compound	symmetry	functional	remark	bulk/shear modulus ratio	longitudinal acoustic velocity [km s⁻¹]	transverse acoustic velocity [km s⁻¹]	Debye velocity [km s⁻¹]	Debye temperature [K]	minimum phonon thermal conductivity [W/m-K]
RhSc<sub>3</sub>Zn	Cmcm, orthorhombic	r²SCAN	metallic, and in good metals electrons carry most of the heat	2.30	5.09	2.67	2.99	333	0.82
ordered Ba<sub>0.75</sub>Ca<sub>0.25</sub>Ag	P4/mmm, tetragonal	r²SCAN	metallic, and in good metals electrons carry most of the heat	2.15	2.79	1.50	1.67	157	0.32